## ordered Hg₀.₂₅Zn₀.₇₅S (R3m, no. 160)
GAM results
directionally averaged hole effective mass (harmonic mean): 0.507 m0

## ordered Ba₀.₅Sr₀.₅F (R-3m, no. 166)
PET-MAD-S 1.6 (machine-learned potential) results
E_f: -3.13 eV/atom

## ZnPb₃S₃Se (R3m, no. 160)
LAK results
remark: doubtful: it includes the strain energy of another functional's geometry
E_f: -0.63 eV/atom

## NaYPo₂ (R-3m, no. 166)
HSE06 results
calculated E_g^dir: 2.429 eV

## AgSbS₂ (silver antimony sulfide) (Pnma, no. 62), (010) biaxial strain, ε_∥ = +1%, ε_⊥ = 0
r2SCAN results
electron band mass: 0.37 m0

## CrC (chromium monocarbide) (Fm-3m, no. 225), (001) biaxial strain, ε = -1%
r2SCAN results
remark: doubtful
frequency of the lowest Γ-point optical mode (negative values denote imaginary frequencies): 411.5 cm^-1

## ullmannite-type PdSbSe
r2SCAN results
E_f: -0.45 eV/atom

## C₅H₄Cl₂OS₂ (C2/c, no. 15), cell parameters taken from C₅H₄Br₂OS₂
r2SCAN+D3(BJ) results
Voigt–Reuss–Hill shear modulus: 5.59 GPa
modulus of elasticity (Hill average): 13.58 GPa
Poisson's ratio (Voigt–Reuss–Hill average): 0.215

## ordered Hf₀.₂Zr₀.₈Zn (P4/mmm, no. 123), under uniaxial strain of +1.6% in the [100] direction
OFR2 results
mean density of states in a window of roughly ±0.2 eV centred on E_F: 0.283 states/eV per atom

## Mg₂SnCdS₄ (C2/m, no. 12)
HLE17 results
calculated band gap: 1.48 eV

## YLuO₃ (Pnma, no. 62), (100) biaxial strain, ε = +3%
mBEEF results
calculated E_g^dir: 4.862 eV

## V₈Ag (I4/mmm, no. 139)
PET-MAD-S 1.6 (machine-learned potential) results
frequency of the lowest Γ-point optical mode (negative values denote imaginary frequencies): 113.8 cm^-1